Relaxed structures from a DFT study of an adlayer of N(CH3)2 on Al/Ru-terminated RuAl(110)

They can include metastable forms and reference structures, such as a clean host or a free molecule. Learned potentials proposed many of the starting structures, and made any amorphous part.

A slab (Al32C12H36N6Ru32), relaxed in rev-vdW-DF2 with the first 32 atoms held:
118
Lattice="10.3674 0 0 -3.4558 9.7744 0 0 0 25" pbc="T T F"
Ru 0.864 1.222 6
Al 3.456 1.222 6
Ru 6.048 1.222 6
Al 8.639 1.222 6
Al 0 3.665 6
Ru 2.592 3.665 6
Al 5.184 3.665 6
Ru 7.776 3.665 6
Ru -0.864 6.109 6
Al 1.728 6.109 6
Ru 4.32 6.109 6
Al 6.912 6.109 6
Al -1.728 8.553 6
Ru 0.864 8.553 6
Al 3.456 8.553 6
Ru 6.048 8.553 6
Al 0 0 8.116
Ru 2.592 0 8.116
Al 5.184 0 8.116
Ru 7.776 0 8.116
Ru -0.864 2.444 8.116
Al 1.728 2.444 8.116
Ru 4.32 2.444 8.116
Al 6.912 2.444 8.116
Al -1.728 4.887 8.116
Ru 0.864 4.887 8.116
Al 3.456 4.887 8.116
Ru 6.048 4.887 8.116
Ru -2.592 7.331 8.116
Al 0 7.331 8.116
Ru 2.592 7.331 8.116
Al 5.184 7.331 8.116
Ru 0.884 1.224 10.214
Ru 6.068 1.224 10.214
Al 0.05 3.692 10.247
Ru 2.64 3.654 10.187
Al 5.234 3.692 10.247
Ru 7.824 3.654 10.187
Ru -0.911 6.119 10.187
Al 1.679 6.082 10.248
Ru 4.272 6.119 10.187
Al 6.863 6.082 10.247
Ru 0.845 8.549 10.213
Ru 6.028 8.549 10.213
Al 3.483 1.19 10.267
Al 8.667 1.191 10.267
Al -1.754 8.583 10.268
Al 3.429 8.583 10.268
Al 1.948 2.417 12.186
Al 7.132 2.418 12.187
Al -1.727 4.886 12.2
Al 3.457 4.887 12.2
Al -0.218 7.358 12.185
Al 4.965 7.358 12.185
Al 0.001 -0.001 12.287
Al 5.185 -0.001 12.288
Ru -0.624 2.579 12.415
Ru 4.559 2.578 12.414
Ru 2.353 7.193 12.417
Ru 7.537 7.193 12.416
Ru 2.593 0 12.544
Ru 7.777 0.001 12.543
Ru 0.865 4.886 12.754
Ru 6.049 4.885 12.752
N 0.273 3.391 14.224
N 5.454 3.391 14.223
N 1.45 6.385 14.225
N 6.636 6.384 14.223
H 2.206 2.486 14.397
H 7.381 2.476 14.401
H -0.486 7.286 14.389
H 4.702 7.288 14.392
N 2.591 0.002 14.538
N 7.776 0.002 14.537
H 4.268 1.221 14.788
H 9.45 1.222 14.786
H 3.523 3.992 14.787
H 8.707 3.978 14.796
H -1.8 5.796 14.799
H 3.382 5.807 14.809
H -2.543 8.561 14.787
H 2.645 8.556 14.785
C 1.323 2.738 14.998
C 6.501 2.738 15.001
C 0.397 7.041 14.992
C 5.586 7.041 14.993
C 4.478 3.766 15.246
C -0.702 3.759 15.251
C 2.421 6.023 15.258
C 7.609 6.019 15.252
C 3.547 0.664 15.393
C 8.73 0.664 15.392
H 0.937 1.81 15.444
H 0.78 7.975 15.43
H 5.971 7.972 15.432
C -1.821 9.116 15.393
C 3.364 9.114 15.39
H 6.109 1.815 15.454
H 1.655 3.383 15.834
H 6.836 3.385 15.832
H -0.35 4.625 15.841
H 4.833 4.628 15.838
H 2.07 5.158 15.848
H 7.256 5.157 15.845
H 0.067 6.403 15.834
H 5.256 6.403 15.835
H 1.093 0.074 16.026
H 6.275 0.072 16.021
H -0.841 2.937 15.971
H 4.329 2.944 15.964
H 2.553 6.848 15.977
H 7.748 6.843 15.969
H 0.634 9.707 16.026
H 5.818 9.707 16.024
H 3.044 1.341 16.115
H 8.227 1.34 16.113
H -1.32 8.437 16.113
H 3.867 8.438 16.113

A slab (Al32C12H36N6Ru32), relaxed in rev-vdW-DF2 with the first 32 atoms held:
118
Lattice="10.3674 0 0 -3.4558 9.7744 0 0 0 25" pbc="T T F"
Ru 0.864 1.222 6
Al 3.456 1.222 6
Ru 6.048 1.222 6
Al 8.639 1.222 6
Al 0 3.665 6
Ru 2.592 3.665 6
Al 5.184 3.665 6
Ru 7.776 3.665 6
Ru -0.864 6.109 6
Al 1.728 6.109 6
Ru 4.32 6.109 6
Al 6.912 6.109 6
Al -1.728 8.553 6
Ru 0.864 8.553 6
Al 3.456 8.553 6
Ru 6.048 8.553 6
Al 0 0 8.116
Ru 2.592 0 8.116
Al 5.184 0 8.116
Ru 7.776 0 8.116
Ru -0.864 2.444 8.116
Al 1.728 2.444 8.116
Ru 4.32 2.444 8.116
Al 6.912 2.444 8.116
Al -1.728 4.887 8.116
Ru 0.864 4.887 8.116
Al 3.456 4.887 8.116
Ru 6.048 4.887 8.116
Ru -2.592 7.331 8.116
Al 0 7.331 8.116
Ru 2.592 7.331 8.116
Al 5.184 7.331 8.116
Al 3.415 1.151 10.206
Al 8.602 1.155 10.205
Ru 0.836 1.27 10.218
Ru 6.02 1.278 10.227
Ru 2.587 3.63 10.224
Ru 7.772 3.645 10.235
Al 0.013 3.727 10.236
Al 1.712 6.048 10.236
Ru -0.862 6.146 10.223
Ru 4.32 6.13 10.236
Ru 0.89 8.505 10.217
Ru 6.073 8.496 10.227
Al -1.69 8.624 10.208
Al 3.491 8.62 10.206
Al 5.203 3.725 10.255
Al 6.889 6.051 10.257
Al 10.353 0.02 12.192
Ru 4.242 2.388 12.231
Ru 9.414 2.44 12.214
Al -1.732 4.916 12.24
Al 3.451 4.861 12.242
Ru 2.675 7.336 12.216
Ru -2.522 7.39 12.235
Al 1.736 9.756 12.192
Al 1.573 2.435 12.398
Al 6.76 2.422 12.433
Al 0.149 7.343 12.399
Al 5.33 7.356 12.437
Ru 2.591 0.003 12.527
Ru 7.773 0.001 12.536
Ru 0.859 4.888 12.621
Ru 6.043 4.888 12.621
H 3.769 2.844 13.994
H -2.045 6.911 13.98
N 2.05 1.527 14.069
N 7.353 1.514 14.102
H 9.338 2.494 14.112
H 2.724 7.299 14.105
N -0.338 8.248 14.068
N 4.724 8.259 14.107
N 0.849 4.891 14.616
N 6.039 4.89 14.639
C -1.537 7.694 14.646
H 0.181 0.882 14.737
H 5.488 0.874 14.747
C 3.238 2.087 14.665
C 8.39 2.33 14.721
C 3.681 7.439 14.709
H 1.523 8.892 14.763
H 6.574 8.915 14.783
H -1.237 4.906 14.914
H 2.931 4.874 14.931
H 4.071 6.435 14.924
H 5.354 2.947 14.972
H 7.992 3.326 14.956
H 6.723 6.834 14.971
H -2.237 8.452 15.001
C 6.499 0.957 15.146
H 3.926 1.332 15.051
C 1.129 1.222 15.15
C 0.569 8.553 15.162
C 5.56 8.817 15.167
H 8.687 0.031 15.499
H 2.98 2.742 15.514
C 5.556 3.855 15.522
C -0.308 4.797 15.479
C 1.998 4.989 15.488
C 6.518 5.927 15.521
H -1.298 7.056 15.514
H 3.355 9.735 15.473
H 8.783 1.889 15.657
H 3.294 7.865 15.655
H 1.524 0.454 15.844
H 0.935 2.131 15.751
H 0.752 7.644 15.766
H 0.165 9.321 15.85
H 6.473 1.592 16.046
H -0.329 3.827 16.019
H 2.016 5.964 16.02
H 4.64 4.183 16.059
H 7.43 5.6 16.065
H 5.581 8.173 16.06
H 6.3 3.639 16.317
H 1.957 4.22 16.288
H -0.275 5.574 16.273
H 5.77 6.144 16.312

A slab (Al32C12H36N6Ru32), relaxed in rev-vdW-DF2 with the first 32 atoms held:
118
Lattice="10.3674 0 0 -3.4558 9.7744 0 0 0 25" pbc="T T F"
Ru 0.864 1.222 6
Al 3.456 1.222 6
Ru 6.048 1.222 6
Al 8.639 1.222 6
Al 0 3.665 6
Ru 2.592 3.665 6
Al 5.184 3.665 6
Ru 7.776 3.665 6
Ru -0.864 6.109 6
Al 1.728 6.109 6
Ru 4.32 6.109 6
Al 6.912 6.109 6
Al -1.728 8.553 6
Ru 0.864 8.553 6
Al 3.456 8.553 6
Ru 6.048 8.553 6
Al 0 0 8.116
Ru 2.592 0 8.116
Al 5.184 0 8.116
Ru 7.776 0 8.116
Ru -0.864 2.444 8.116
Al 1.728 2.444 8.116
Ru 4.32 2.444 8.116
Al 6.912 2.444 8.116
Al -1.728 4.887 8.116
Ru 0.864 4.887 8.116
Al 3.456 4.887 8.116
Ru 6.048 4.887 8.116
Ru -2.592 7.331 8.116
Al 0 7.331 8.116
Ru 2.592 7.331 8.116
Al 5.184 7.331 8.116
Ru 0.843 1.232 10.214
Al 3.439 1.192 10.235
Ru 6.054 1.212 10.201
Al 8.635 1.216 10.238
Al 0.005 3.671 10.237
Ru 2.586 3.676 10.202
Al 5.201 3.695 10.235
Ru 7.796 3.655 10.214
Ru -0.858 6.099 10.201
Al 1.724 6.103 10.238
Ru 4.299 6.119 10.214
Al 6.895 6.08 10.235
Ru 0.884 8.542 10.214
Al -1.711 8.582 10.235
Al 3.46 8.559 10.237
Ru 6.042 8.564 10.202
Al 5.143 0.027 12.225
Al 1.785 2.401 12.183
Al 6.853 2.489 12.184
Al 3.499 4.861 12.229
Al 8.599 4.915 12.225
Al 5.241 7.288 12.183
Al -0.058 7.376 12.184
Al -3.412 9.748 12.229
Ru 4.32 2.445 12.287
Ru -2.591 7.332 12.287
Ru 2.595 0.004 12.613
Ru 6.05 4.891 12.613
Ru 7.774 0.001 12.665
Ru -0.865 2.443 12.669
Ru 0.863 4.888 12.665
Ru 2.591 7.33 12.669
N 8.456 1.343 14.203
N 0.18 3.545 14.2
N 1.545 6.23 14.203
N 3.635 8.433 14.2
N 2.609 0.019 14.651
H 10.136 0.176 14.722
H 1.213 1.745 14.717
H 6.402 1.721 14.677
H 7.424 3.146 14.714
H 2.234 3.171 14.671
H -1.505 4.704 14.714
N 6.065 4.906 14.651
H 3.225 5.063 14.722
H -0.51 6.609 14.677
H 4.669 6.633 14.717
H 0.512 8.033 14.714
H 5.69 8.058 14.671
H 1.951 9.591 14.714
H 4.077 1.504 14.896
C 7.403 2.078 14.949
C 1.234 2.814 14.947
H 4.6 3.427 14.944
H 7.533 6.392 14.896
C 0.491 6.965 14.949
C 4.69 7.702 14.947
H -2.312 8.314 14.944
C 9.334 0.739 15.207
C -0.7 4.149 15.202
C 2.423 5.626 15.207
C 2.756 9.037 15.202
C 3.426 0.862 15.505
C 5.255 4.083 15.531
C 6.882 5.75 15.505
C -1.657 8.97 15.531
H 8.778 0.062 15.873
H 9.784 1.504 15.857
H -1.145 3.385 15.857
H -0.147 4.832 15.864
H 1.866 4.95 15.873
H 2.873 6.391 15.857
H 2.31 8.273 15.857
H 3.309 9.719 15.864
H 7.522 1.956 16.04
H 1.117 2.942 16.038
H 0.611 6.843 16.04
H 4.573 7.829 16.038
H 4.048 0.256 16.197
H 2.81 1.502 16.171
H 5.877 3.46 16.208
H 4.637 4.706 16.212
H 7.504 5.144 16.197
H 6.266 6.39 16.171
H -1.035 8.347 16.207
H -2.275 9.593 16.212

A slab (Al32C12H36N6Ru32), relaxed in rev-vdW-DF2 with the first 32 atoms held:
118
Lattice="10.3674 0 0 -3.4558 9.7744 0 0 0 25" pbc="T T F"
Ru 0.864 1.222 6
Al 3.456 1.222 6
Ru 6.048 1.222 6
Al 8.639 1.222 6
Al 0 3.665 6
Ru 2.592 3.665 6
Al 5.184 3.665 6
Ru 7.776 3.665 6
Ru -0.864 6.109 6
Al 1.728 6.109 6
Ru 4.32 6.109 6
Al 6.912 6.109 6
Al -1.728 8.553 6
Ru 0.864 8.553 6
Al 3.456 8.553 6
Ru 6.048 8.553 6
Al 0 0 8.116
Ru 2.592 0 8.116
Al 5.184 0 8.116
Ru 7.776 0 8.116
Ru -0.864 2.444 8.116
Al 1.728 2.444 8.116
Ru 4.32 2.444 8.116
Al 6.912 2.444 8.116
Al -1.728 4.887 8.116
Ru 0.864 4.887 8.116
Al 3.456 4.887 8.116
Ru 6.048 4.887 8.116
Ru -2.592 7.331 8.116
Al 0 7.331 8.116
Ru 2.592 7.331 8.116
Al 5.184 7.331 8.116
Ru 0.885 1.23 10.213
Ru 6.068 1.221 10.221
Ru 7.823 3.649 10.182
Al 0.044 3.697 10.238
Ru 2.633 3.662 10.189
Ru -0.911 6.125 10.182
Ru 4.279 6.113 10.189
Al 6.868 6.077 10.238
Ru 6.027 8.544 10.213
Ru 0.845 8.554 10.22
Al 3.488 1.201 10.275
Al 8.666 1.182 10.262
Al 5.233 3.684 10.252
Al 1.679 6.091 10.252
Al -1.754 8.592 10.261
Al 3.425 8.573 10.275
Al 1.953 2.434 12.194
Al 7.144 2.401 12.186
Al -1.727 4.886 12.185
Al 3.456 4.888 12.207
Al 4.959 7.339 12.196
Al -0.23 7.373 12.184
Al 0.001 -0.001 12.283
Al 5.185 0 12.293
Ru -0.62 2.571 12.398
Ru 4.56 2.608 12.443
Ru 2.353 7.167 12.443
Ru 7.535 7.202 12.397
Ru 2.585 0.029 12.541
Ru 4.329 9.745 12.543
Ru 6.129 4.847 12.731
Ru 0.784 4.926 12.731
N 0.246 3.416 14.198
N 5.538 3.419 14.244
N 1.372 6.357 14.244
N 6.673 6.356 14.198
H 7.208 2.087 14.373
H 2.252 2.704 14.422
H 4.67 7.079 14.429
H -0.308 7.676 14.369
N 2.562 0.103 14.538
N 4.353 9.669 14.539
H 4.133 1.459 14.747
H 8.642 3.904 14.729
H -1.728 5.844 14.716
H 2.777 8.319 14.747
H 9.447 1.157 14.817
H -2.529 8.61 14.816
H 2.633 4.837 14.889
H 4.278 4.943 14.886
C 6.478 2.605 15.004
C 1.306 2.779 14.979
C 5.617 6.995 14.983
C 0.428 7.168 15.001
C -0.766 3.731 15.207
C 7.687 6.033 15.201
H 0.991 1.77 15.265
C 4.738 4.053 15.287
C 2.173 5.727 15.289
H 5.937 8.001 15.275
C 8.728 0.585 15.412
C 3.516 0.8 15.368
C 3.396 8.975 15.368
C -1.815 9.187 15.411
H 5.937 1.837 15.582
H 0.965 7.948 15.57
H 7.025 3.222 15.739
H 3.971 3.372 15.694
H 2.938 6.41 15.695
H -0.11 6.553 15.744
H -0.471 4.612 15.806
H 7.384 5.159 15.806
H 4.177 0.081 15.893
H -0.877 2.897 15.918
H 1.509 3.342 15.907
H 5.413 6.43 15.91
H 7.814 6.868 15.908
H 2.738 9.697 15.894
H 1.089 0.125 16.057
H 8.197 1.258 16.116
H 5.375 4.354 16.141
H 1.536 5.424 16.143
H -1.283 8.52 16.121
H 5.82 9.648 16.064
H 3.018 1.38 16.174
H 3.892 8.392 16.174

A slab (Al32C14H42N7Ru32), relaxed in rev-vdW-DF2 with the first 32 atoms held:
127
Lattice="10.3674 0 0 -3.4558 9.7744 0 0 0 25" pbc="T T F"
Ru 0.864 1.222 6
Al 3.456 1.222 6
Ru 6.048 1.222 6
Al 8.639 1.222 6
Al 0 3.665 6
Ru 2.592 3.665 6
Al 5.184 3.665 6
Ru 7.776 3.665 6
Ru -0.864 6.109 6
Al 1.728 6.109 6
Ru 4.32 6.109 6
Al 6.912 6.109 6
Al -1.728 8.553 6
Ru 0.864 8.553 6
Al 3.456 8.553 6
Ru 6.048 8.553 6
Al 0 0 8.116
Ru 2.592 0 8.116
Al 5.184 0 8.116
Ru 7.776 0 8.116
Ru -0.864 2.444 8.116
Al 1.728 2.444 8.116
Ru 4.32 2.444 8.116
Al 6.912 2.444 8.116
Al -1.728 4.887 8.116
Ru 0.864 4.887 8.116
Al 3.456 4.887 8.116
Ru 6.048 4.887 8.116
Ru -2.592 7.331 8.116
Al 0 7.331 8.116
Ru 2.592 7.331 8.116
Al 5.184 7.331 8.116
Al 3.435 1.135 10.202
Ru 0.852 1.298 10.236
Ru 2.599 3.618 10.216
Ru 7.775 3.642 10.228
Al 5.212 3.715 10.241
Al 1.705 6.036 10.236
Ru 4.298 6.13 10.239
Al 6.859 6.055 10.235
Ru -0.874 6.154 10.207
Ru 0.873 8.462 10.199
Ru 6.071 8.526 10.233
Al -1.707 8.639 10.179
Al 3.496 8.618 10.204
Al 8.624 1.211 10.27
Ru 6.035 1.273 10.251
Al 0.002 3.721 10.258
Al 1.713 9.691 12.127
Al 10.279 0.15 12.2
Ru 4.284 2.386 12.224
Al 3.408 4.837 12.23
Al 8.563 4.983 12.152
Ru 2.667 7.304 12.233
Ru -2.552 7.419 12.191
Al 1.682 2.392 12.405
Ru -0.791 2.713 12.446
Al 5.339 7.345 12.407
Al 6.886 2.364 12.472
Al 0.16 7.279 12.459
Ru -0.863 9.707 12.453
Ru 4.317 9.73 12.51
Ru 5.996 4.807 12.558
Ru 0.903 4.91 13.134
H -2.056 6.711 13.805
H 3.604 2.967 13.875
H 2.608 7.754 14.033
N 7.045 1.188 14.148
N 2.202 1.335 14.063
N -0.523 8.211 14.088
N 4.762 8.255 14.115
N -0.429 3.817 14.341
H 8.049 4.812 14.346
H 3.814 6.378 14.315
H -2.667 8.408 14.29
H 4.31 1.337 14.393
C -1.838 7.692 14.392
H 1.891 9.767 14.351
C 3.433 1.974 14.455
C 3.625 7.438 14.492
N 5.926 4.743 14.578
H 9.037 1.388 14.794
H 3.526 4.572 14.795
H 6.401 6.739 14.795
H 5.602 2.722 14.94
H 8.058 2.832 14.925
C 6.111 0.463 14.975
H 0.415 0.863 15.002
C 8.047 1.759 15.047
C -1.415 4.702 14.957
H 6.321 9.321 15.019
N 1.667 5.516 15.121
H -0.961 5.673 15.136
C 1.483 0.791 15.21
H 1.244 2.924 15.201
H 1.204 8.161 15.289
C 0.207 8.6 15.3
C 5.442 8.755 15.308
C 6.189 5.877 15.414
H -1.918 7.284 15.416
H 0.289 9.68 15.441
H 3.386 2.375 15.481
C 0.254 3.231 15.49
C 5.731 3.642 15.492
H 3.118 9.423 15.539
H -1.744 9.534 15.451
C 2.847 4.863 15.603
H 3.367 7.523 15.564
H 5.629 1.099 15.741
H -0.316 2.388 15.9
H 8.626 4.321 15.944
H 4.809 9.413 15.911
H 5.757 7.96 15.994
H 1.698 1.361 16.129
H 7.827 1.541 16.108
H 7.032 5.694 16.116
H 5.318 6.085 16.068
H 6.599 3.544 16.171
H 4.872 3.816 16.166
H 2.618 3.963 16.223
H -0.31 8.228 16.196
H 0.335 3.944 16.311
H 3.416 5.52 16.3
H 0.057 6.385 16.26
C 1.072 6.008 16.352
H 1.695 6.832 16.772
H 1.057 5.244 17.166

A slab (Al32C14H42N7Ru32), relaxed in rev-vdW-DF2 with the first 32 atoms held:
127
Lattice="10.3674 0 0 -3.4558 9.7744 0 0 0 25" pbc="T T F"
Ru 0.864 1.222 6
Al 3.456 1.222 6
Ru 6.048 1.222 6
Al 8.639 1.222 6
Al 0 3.665 6
Ru 2.592 3.665 6
Al 5.184 3.665 6
Ru 7.776 3.665 6
Ru -0.864 6.109 6
Al 1.728 6.109 6
Ru 4.32 6.109 6
Al 6.912 6.109 6
Al -1.728 8.553 6
Ru 0.864 8.553 6
Al 3.456 8.553 6
Ru 6.048 8.553 6
Al 0 0 8.116
Ru 2.592 0 8.116
Al 5.184 0 8.116
Ru 7.776 0 8.116
Ru -0.864 2.444 8.116
Al 1.728 2.444 8.116
Ru 4.32 2.444 8.116
Al 6.912 2.444 8.116
Al -1.728 4.887 8.116
Ru 0.864 4.887 8.116
Al 3.456 4.887 8.116
Ru 6.048 4.887 8.116
Ru -2.592 7.331 8.116
Al 0 7.331 8.116
Ru 2.592 7.331 8.116
Al 5.184 7.331 8.116
Al 3.431 1.122 10.16
Al 8.616 1.151 10.192
Ru 0.86 1.277 10.208
Ru 6.036 1.292 10.212
Al 0.037 3.705 10.249
Al 5.255 3.758 10.214
Al 1.657 6.018 10.176
Ru -0.863 6.128 10.212
Ru 0.889 8.493 10.216
Ru 6.042 8.485 10.229
Al -1.712 8.598 10.202
Al 3.477 8.662 10.17
Ru 7.791 3.64 10.252
Al 6.894 6.076 10.274
Ru 2.68 3.635 10.378
Ru 4.249 6.143 10.363
Al 5.172 0.028 12.094
Al 10.351 0.014 12.138
Ru 2.859 7.071 12.131
Ru 9.342 2.4 12.238
Ru 4.066 2.609 12.169
Al -1.701 4.938 12.237
Ru -2.483 7.403 12.279
Ru 2.621 0.022 12.424
Al 6.643 2.402 12.431
Al 0.222 7.346 12.354
Al 1.457 2.372 12.491
Ru 0.902 4.884 12.528
Ru 4.265 9.754 12.472
Ru 6.035 4.898 12.575
Al 5.418 7.397 12.567
Al 3.533 4.875 13.596
H 9.4 1.677 13.919
H 4.236 1.784 13.934
H -1.676 6.813 13.904
N -0.258 8.401 14.004
N 2.11 1.396 14.097
N 7.237 1.423 14.139
H 3.081 7.002 14.055
H 8.364 3.232 14.186
N 4.717 8.376 14.157
H 2.622 8.748 14.222
H -2.355 8.494 14.345
C 8.45 2.153 14.408
C -1.497 7.814 14.444
N 0.795 4.891 14.547
C 3.358 8.009 14.518
C 3.329 2.013 14.586
N 6.282 4.87 14.581
H 3.213 3.082 14.729
H 1.218 9.661 14.749
H 1.368 6.86 14.788
H 0.255 0.812 14.86
H 0.09 2.975 14.899
H 5.526 2.974 14.951
H 6.919 6.821 14.951
H 6.554 8.673 15.138
C 0.459 8.987 15.13
C 1.268 0.993 15.219
C 0.058 3.957 15.348
H 8.125 5.549 15.311
C 7.05 5.817 15.345
C 5.493 8.857 15.304
C 6.623 1.014 15.424
H -0.997 4.287 15.445
C 0.922 6.066 15.364
H 8.829 0.149 15.515
H 5.555 1.228 15.454
H 8.766 2.104 15.466
C 6.072 3.755 15.459
H -1.477 7.475 15.495
H 3.645 1.638 15.573
N 3.524 4.945 15.597
H 3.22 7.803 15.587
H 1.589 0.075 15.732
H -0.076 6.377 15.718
H 4.843 6.567 15.717
H 3.3 9.74 15.678
H 7.052 3.388 15.804
H 0.947 8.249 15.782
H -0.199 9.561 15.787
H 1.225 1.772 15.994
H 5.209 8.327 16.229
H 7.064 1.577 16.258
H 2.251 3.359 16.272
H 1.513 5.887 16.275
H 0.435 3.916 16.386
H 5.542 4.03 16.383
H 6.773 5.805 16.414
C 4.218 5.949 16.353
C 2.965 4.095 16.631
H 3.512 6.598 16.932
H 4.868 5.508 17.144
H 3.768 3.542 17.179
H 2.444 4.692 17.412

A slab (Al32C14H42N7Ru32), relaxed in rev-vdW-DF2 with the first 32 atoms held:
127
Lattice="10.3674 0 0 -3.4558 9.7744 0 0 0 25" pbc="T T F"
Ru 0.864 1.222 6
Al 3.456 1.222 6
Ru 6.048 1.222 6
Al 8.639 1.222 6
Al 0 3.665 6
Ru 2.592 3.665 6
Al 5.184 3.665 6
Ru 7.776 3.665 6
Ru -0.864 6.109 6
Al 1.728 6.109 6
Ru 4.32 6.109 6
Al 6.912 6.109 6
Al -1.728 8.553 6
Ru 0.864 8.553 6
Al 3.456 8.553 6
Ru 6.048 8.553 6
Al 0 0 8.116
Ru 2.592 0 8.116
Al 5.184 0 8.116
Ru 7.776 0 8.116
Ru -0.864 2.444 8.116
Al 1.728 2.444 8.116
Ru 4.32 2.444 8.116
Al 6.912 2.444 8.116
Al -1.728 4.887 8.116
Ru 0.864 4.887 8.116
Al 3.456 4.887 8.116
Ru 6.048 4.887 8.116
Ru -2.592 7.331 8.116
Al 0 7.331 8.116
Ru 2.592 7.331 8.116
Al 5.184 7.331 8.116
Al 3.436 1.134 10.202
Ru 0.854 1.298 10.236
Ru 2.6 3.617 10.216
Ru 7.777 3.641 10.229
Al 5.214 3.714 10.241
Al 1.707 6.036 10.237
Ru 4.301 6.128 10.238
Al 6.861 6.054 10.235
Ru -0.872 6.154 10.207
Ru 0.874 8.461 10.199
Ru 6.073 8.526 10.233
Al -1.706 8.639 10.178
Al 3.497 8.616 10.203
Al 8.626 1.211 10.27
Ru 6.036 1.272 10.251
Al 0.004 3.72 10.258
Al 1.715 9.689 12.127
Al 10.284 0.149 12.199
Ru 4.287 2.384 12.224
Al 3.412 4.837 12.23
Al 8.565 4.982 12.153
Ru 2.669 7.303 12.233
Ru -2.548 7.419 12.19
Al 1.687 2.389 12.409
Ru -0.786 2.712 12.446
Al 5.342 7.342 12.401
Al 6.891 2.363 12.473
Al 0.162 7.276 12.459
Ru -0.861 9.706 12.457
Ru 4.319 9.729 12.506
Ru 6 4.804 12.56
Ru 0.909 4.908 13.132
H -2.063 6.72 13.808
H 3.614 2.968 13.872
H 2.624 7.741 14.039
N 7.055 1.189 14.149
N 2.215 1.333 14.072
N -0.518 8.209 14.087
N 4.774 8.255 14.106
N -0.424 3.816 14.34
H 8.056 4.814 14.344
H 3.836 6.375 14.324
H -2.657 8.421 14.312
H 4.327 1.337 14.38
C -1.834 7.698 14.397
H 1.905 9.764 14.352
C 3.449 1.973 14.452
C 3.644 7.434 14.496
N 5.931 4.74 14.581
H 9.05 1.416 14.773
H 3.532 4.57 14.792
H 6.41 6.734 14.784
C 6.123 0.462 14.976
H 0.439 0.864 15.035
C 8.056 1.761 15.047
H 5.611 2.72 14.953
H 8.045 2.838 14.952
C -1.406 4.706 14.954
H 6.302 9.383 14.972
N 1.674 5.514 15.12
H -0.949 5.677 15.123
C 1.508 0.795 15.23
H 1.249 2.921 15.197
H 1.218 8.15 15.275
C 0.222 8.594 15.294
C 5.466 8.768 15.285
C 6.196 5.879 15.411
H -1.905 7.281 15.419
H 0.309 9.673 15.436
H 3.412 2.373 15.478
C 0.259 3.23 15.488
C 5.737 3.643 15.5
H 3.134 9.423 15.539
H -1.715 9.54 15.476
C 2.853 4.859 15.601
H 3.393 7.526 15.57
H 5.64 1.096 15.743
H -0.31 2.389 15.901
H 8.639 4.333 15.945
H 4.819 9.385 15.917
H 5.847 7.983 15.95
H 1.731 1.373 16.142
H 7.855 1.516 16.106
H 7.038 5.698 16.113
H 5.326 6.095 16.063
H 6.604 3.55 16.181
H 4.877 3.818 16.171
H 2.624 3.957 16.218
H -0.291 8.222 16.193
H 0.343 3.944 16.308
H 3.423 5.514 16.299
H 0.063 6.379 16.263
C 1.08 6.004 16.352
H 1.701 6.83 16.771
H 1.07 5.241 17.167
